DFT results

Formula; Space group; Functional; Remark; Result
Na2AgAsO4; I-4; r2SCAN+D3(BJ); -; harmonic average of the effective mass of holes over crystal directions 2.464 m₀
Mg2VN3; C2/c; DFT-r2SCAN; -; harmonic average of the effective mass of holes over crystal directions 0.503 m₀
K2HfCl2I4; C2/m; MVS; -; harmonic average of the effective mass of holes over crystal directions 1.018 m₀
ordered Cs0.5K0.5Br; Fm-3m; mTASK; -; harmonic average of the effective mass of holes over crystal directions 1.596 m₀
BaLi2Se2; I4/mmm; WC; -; harmonic average of the effective mass of holes over crystal directions 0.523 m₀
CdZn2HgSe3Te; Cm; DFT-HSE06; -; "harmonic average of the effective mass of holes over crystal directions 0.256 m₀; excess enthalpy over a mechanical mixture of Cm CdZn3Se3Te and Cm CdHg3Se3Te 0.647 meV per atom"
Y4AlGa3O12; P-1; HISS; doubtful; harmonic average of the effective mass of holes over crystal directions 2.677 m₀
K2OsO2Br3Cl; Fmm2; DFT-PBEsol; doubtful; harmonic average of the effective mass of holes over crystal directions 1.958 m₀